We ran PET-OMAD-S (machine-learned potential) on Hf3ZrBi2As2 (space group P3m1) and found that its second-order elastic constant C$_{44}$ is 98.10 GPa, its ν$_H$ is 0.284, its longitudinal wave speed c$_L$ in a polycrystal is 4.012 km/s, its transverse elastic wave velocity in the polycrystal is 2.203 km/s and its Debye characteristic temperature from elastic data is 260.8 K.

We ran MACE-MPA-0 (machine-learned potential) on rhombohedral Hf$_2$Ti$_2$Cr$_3$N$_7$ (space group No. 160) and found that its second-order elastic constant C$_{44}$ is 112.6 GPa, its ν$_H$ is 0.308, its longitudinal wave speed c$_L$ in a polycrystal is 6.516 km/s, its transverse elastic wave velocity in the polycrystal is 3.434 km/s and its Debye characteristic temperature from elastic data is 537.4 K.

When tetragonal HfZr$_2$Cu (space group No. 123) is calculated with PET-OMat-S (machine-learned potential), the second-order elastic constant C$_{44}$ is 67.37 GPa, the ν$_H$ is 0.294, the longitudinal wave speed c$_L$ in a polycrystal is 4.410 km/s, the transverse elastic wave velocity in the polycrystal is 2.382 km/s and the Debye characteristic temperature from elastic data is 291.5 K.

When BaMnZnF6 (space group P312) is calculated with MACE-MPA-0 (machine-learned potential), the second-order elastic constant C$_{44}$ is 26.23 GPa, the ν$_H$ is 0.342, the longitudinal wave speed c$_L$ in a polycrystal is 4.478 km/s, the transverse elastic wave velocity in the polycrystal is 2.196 km/s and the Debye characteristic temperature from elastic data is 285.7 K.